Simulation summary

Q: What does DFT (r2SCAN) give for Ru2Sc7Te2 (No. 44)?
A: The mean atomic volume is 22.0 Å³ per atom.

Q: What does DFT-PBEsol give for HfTi2 (No. 191)?
A: The mean atomic volume is 18.3 Å³ per atom.